r2SCAN run on Mg₃SeS₂ (space group Immm), (103)-oriented surface, outermost layer Mg₃SeS₂, subsurface Mg₃SeS₂ finished: Δz of surface Mg (positive away from the slab center) = -0.13 Å, Δz of surface S (positive away from the slab center) = 0.02 Å, Δz of surface Se (positive away from the slab center) = 0.20 Å
HSE06 run on GeAs₂O₄ (space group P2₁/c), Cl on the O site (Cl_O), 4e site (0.46, 0.11, 0.75) (remark: further charges may be stable) finished: E(+/−) - E_VBM = 2.15 eV, E_CBM - E(+/−) = 1.83 eV
r2SCAN run on Pd₂SrAs₂ (space group I4/mmm), (001)-oriented surface, outermost layer As, subsurface 2 Pd finished: WF = 4.86 eV
r²SCAN+rVV10 run on C₁₀H₁₄CdN₄O₄ (space group P1̄), (001)-oriented surface, outermost layer H, subsurface H and H, from the bulk band edges finished: valence band maximum below the vacuum level = 5.89 eV
r2SCAN run on yttrium metaborate (space group Ibam), (100)-oriented surface, outermost layer 2 O, subsurface B finished: occupied surface-state energy referenced to the valence band top = 0.42 eV, depth of empty surface states below the conduction band minimum = 0.25 eV, isotropic part of the surface stress tensor (positive for tension) = 3.8 N/m
r2SCAN run on Zn₄Au₄La₃ (space group Immm), (001)-oriented surface, outermost layer La, subsurface 2 Zn and, on the other side, outermost layer LaAu₂, subsurface La finished: mean E_surf = 1.04 J m-2, mean surface stress (f_xx + f_yy)/2 (tension positive) = 0.6 N/m
HSE06 run on ordered InAs₀.₅P₀.₅ (space group I4̄2d), Sn on the In site (Sn_In) finished: E(+/0) - E_VBM = 0.91 eV, donor ionization energy (+/0) = 0.00 eV
HSE06 run on Al2O3, Ca migration by the interstitial mechanism, corundum, charge +2 (remark: r2SCAN's value in the smaller cell, where this and the later corrections are taken, differs from the larger cell's by 0.29 eV; this method missed its lab check) finished: migration energy for three-dimensional diffusion = 3.10 eV
r2SCAN run on Rh₀.₀₈₃Ga₁.₉₁₇Se₃ (space group Cc), disordered solid solution finished: formation enthalpy = -0.66 eV atom⁻¹
r²SCAN+rVV10 with HSE06 band edges run on PmPr₂Cs₃S₆ (space group C2/m), Pm on the Pr site (Pm_Pr), Δμ at the growth limit of lowest defect ΔH_f finished: E_f(q = +2, E_F = E_VBM) = -0.12 eV, E_f(q = +1, E_F = E_VBM) = -0.12 eV, E_f(q = 0, E_F = E_VBM) = 0.00 eV
r²SCAN+rVV10 with HSE06 band edges run on Nb₆LiCl₁₉ (space group Pmma), O on the Cl site (O_Cl), Wyckoff position 4j (0.05, 0.5, 0.34) finished: ZPL (h⁺ capture at q = -1) = 1.12 eV, d_FC (hole capture, initial charge state -1) = 0.30 eV, average phonon energy ⟨ħω⟩ for hole trapping at a defect of charge -1 = 39 meV, lower bound on the Huang–Rhys factor S for hole capture in charge state -1 = 7.7, classical hole capture barrier from the configuration coordinate diagram (initial charge -1) = 0.56 eV, emission maximum assuming radiative hole capture by a center of charge -1 = 0.82 eV
r2SCAN run on orthorhombic strontium digermanide, (101)-oriented surface, outermost layer Ge, subsurface 3 Ge finished: surface energy γ = 0.59 J m-2
r2SCAN run on TaTiBiO₆ (space group P3̄1c), (0001)-oriented surface, outermost layer half a layer of Bi, subsurface 3 O finished: Δz of surface Bi (positive away from the slab center) = -0.39 Å
HSE06 run on BiAs₀.₇₅V₀.₂₅O₄ (space group I4₁/a), disordered solid solution finished: theoretical SOC-corrected band gap = 3.63 eV
HSE06 run on Hg₂As₃Br (space group C2/c), S on the Br site (S_Br) finished: E(+/−) - E_VBM = 0.79 eV, E_CBM - E(+/−) = 0.67 eV
r2SCAN run on Y5Mg4Al (space group P4/mmm), (001) surface, ending in Mg over Y, Mg, Y and Mg finished: WF = 3.48 eV
r²SCAN+rVV10 run on ScBiSe₃ (space group P2₁/m), (001)-oriented surface, outermost layer Se, subsurface Bi finished: isotropic part of the surface stress tensor (positive for tension) = 0.5 N/m
HSE06 run on strontium hexafluorozirconate (space group Cmme), Ta on the Zr site (Ta_Zr) finished: E(+/0) - E_VBM = 6.59 eV, donor ionization energy (+/0) = 2.13 eV, acceptor ionization energy (0/−) = 8.02 eV, E_CBM - E(0/−) = 0.70 eV
HSE06 run on wurtzite GaN (space group P63mc), Li on Ga's site next to Sn on Ga's site finished: E_b for Li_Ga[0] + Sn_Ga[+] → (Li_Ga-Sn_Ga)[+] (positive = bound) = 0.32 eV, E_b for Li_Ga[−] + Sn_Ga[+] → (Li_Ga-Sn_Ga)[0] (positive = bound) = 0.64 eV, E_b for Li_Ga[2−] + Sn_Ga[+] → (Li_Ga-Sn_Ga)[−] (positive = bound) = 1.00 eV
r²SCAN+rVV10 run on wurtzite indium phosphide, (213̄0)-oriented surface, outermost layer InP, subsurface InP finished: Δz of surface In (positive away from the slab center) = -0.52 Å, Δz of surface P (positive away from the slab center) = 0.20 Å
r²SCAN with HSE06 band edges run on orthorhombic barium orthosilicate (space group Pnma), Cl on the O site (Cl_O), on the 4c site with fractional coordinates (0.19, 0.25, 0.43) (remark: further charges may be stable) finished: emission linewidth at room temperature for hole capture by the -1 charge state = 0.76 eV
HSE06 run on MgNa₂Si₅O₁₂ (space group P2/c), H interstitial defect (Hᵢ) finished: E(+/−) - E_VBM = 4.76 eV, E_CBM - E(+/−) = 2.24 eV
PBE0 run on bixbyite In2O3 (space group Ia-3), C on O's site (remark: C_O(+6) may not be converged) finished: metastable E(6+/5+) - E_VBM = 1.84 eV
r²SCAN+rVV10 run on AgTlTe (space group Pnma), self-localized hole (remark: no self-trapped carrier was found) finished: self-trapping energy E_ST = 0.00 eV